First-principles data

When potarite (PdHg) is calculated with WC, the density of states within about 0.2 eV of the Fermi energy is 0.272 states/eV per atom and the mean Fermi speed is 9.672 10⁵ m/s.
We ran SCAN on Si4Ge3C in #215 (ε_[111] = +2%, uniaxial) and found that its density of states within about 0.2 eV of the Fermi energy is 0.043 states/eV per atom.
When NiRhAsBi in #156 is calculated with PBEsol, the density of states within about 0.2 eV of the Fermi energy is 0.651 states/eV per atom and the mean Fermi speed is 5.092 10⁵ m/s.
We ran GFN1-xTB (tight binding) on NbMoS4 in #187 (ε_[1-100] = +0.5%, uniaxial) and found that its density of states within about 0.2 eV of the Fermi energy is 0.746 states/eV per atom, its elastic strain energy is 0.190 meV atom⁻¹ and its uniaxial normal stress (compression negative) is 0.580 GPa.
We ran r2SCAN on NiAs-type MoN in P63/mmc (+1.5% biaxial strain in the (0001) plane) and found that its density of states within about 0.2 eV of the Fermi energy is 0.472 states/eV per atom and its mean Fermi speed is 6.942 10⁵ m/s.
We ran PBE on K2ZrWO6 in #123 and found that its density of states within about 0.2 eV of the Fermi energy is 0.099 states/eV per atom.
When SrCd2O3 in #65 is calculated with PBE (remark: doubtful), the density of states within about 0.2 eV of the Fermi energy is 0.049 states/eV per atom.
When Pd6GeSi2 in P-62m (+1.5% uniaxial strain along [11-20]) is calculated with r2SCAN, the density of states within about 0.2 eV of the Fermi energy is 0.221 states/eV per atom, the elastic strain energy is 0.622 meV atom⁻¹ and the uniaxial normal stress (compression negative) is 0.926 GPa.
Measurements on MoB2 (phase not stated) find a Young's modulus of 569 GPa. We ran PBEsol on alpha-MoB2 in P6/mmm and found that its density of states within about 0.2 eV of the Fermi energy is 0.485 states/eV per atom, its mean Fermi speed is 6.566 10⁵ m/s, its G_Hill is 170.3 GPa, its Young's modulus E in the Hill approximation is 434.2 GPa, its C11 is 614.5 GPa and its C12 is 138.2 GPa.
When tetragonal NbRu is calculated with rSCAN, the density of states within about 0.2 eV of the Fermi energy is 1.140 states/eV per atom and the mean Fermi speed is 4.741 10⁵ m/s.
When Co2AgAl in #187 is calculated with WC, the density of states within about 0.2 eV of the Fermi energy is 1.208 states/eV per atom, the mean Fermi speed is 2.188 10⁵ m/s, the spin polarization near EF is -54.89 % and the maximum local spin moment is 1.052 μB.
When B2 CoGa in Pm-3m is calculated with LDA, the density of states within about 0.2 eV of the Fermi energy is 0.597 states/eV per atom and the mean Fermi speed is 2.671 10⁵ m/s.
When FeB-type ZrSi (-1.5% (001) biaxial strain) is calculated with PBEsol, the density of states within about 0.2 eV of the Fermi energy is 0.279 states/eV per atom, the elastic strain energy is 8.249 meV atom⁻¹ and the avg. in-plane stress (+ = tension) is -5.234 GPa.
When LuCu5 in #216 is calculated with PBEsol, the density of states within about 0.2 eV of the Fermi energy is 0.541 states/eV per atom.
When InBP2 in #187 (in the unit cell of GaBP2) is calculated with LDA, the density of states within about 0.2 eV of the Fermi energy is 0.100 states/eV per atom.
We ran PBEsol on Ni3Cu3Sn2 in #160 and found that its density of states within about 0.2 eV of the Fermi energy is 0.452 states/eV per atom.
When HfNb2TaC4 in #160 is calculated with LDA (VWN), the density of states within about 0.2 eV of the Fermi energy is 0.310 states/eV per atom.
We ran PBE on Ta3Nb3Ga4 in Amm2 and found that its density of states within about 0.2 eV of the Fermi energy is 0.377 states/eV per atom.
We ran r2SCAN on ThAl in #63 and found that its density of states within about 0.2 eV of the Fermi energy is 0.941 states/eV per atom and its mean Fermi speed is 3.662 10⁵ m/s.
We ran PBE on β-Sn in #141 (pressure: 1 GPa) and found that its density of states within about 0.2 eV of the Fermi energy is 0.455 states/eV per atom, its mean Fermi speed is 13.11 10⁵ m/s, its Drude plasma energy ħω_p averaged over directions is 9.375 eV, its basal-plane Drude plasma energy ħω_p is 9.637 eV, its intraband plasma energy for polarisation parallel to the c axis is 8.827 eV and its direction-averaged ρλ is 8.161 10⁻¹⁶ Ω m².
When ZrN in P63/mmc is calculated with LDA, the density of states within about 0.2 eV of the Fermi energy is 0.372 states/eV per atom.
We ran r2SCAN on Mn5FeSn2 in #38 (-1.2% (010) biaxial strain) and found that its density of states within about 0.2 eV of the Fermi energy is 0.826 states/eV per atom, its spin polarization near EF is -40.73 % and its maximum local spin moment is 3.002 μB.
When CaIn2Si2 in P4mm (+1% uniaxial strain along [001]) is calculated with PBE+D4, the density of states within about 0.2 eV of the Fermi energy is 0.166 states/eV per atom, the elastic strain energy is 0.430 meV atom⁻¹ and the uniaxial normal stress (compression negative) is 0.551 GPa.
When a 2D form of Bi2TeI2 is calculated with PW91, the density of states within about 0.2 eV of the Fermi energy is 0.569 states/eV per atom.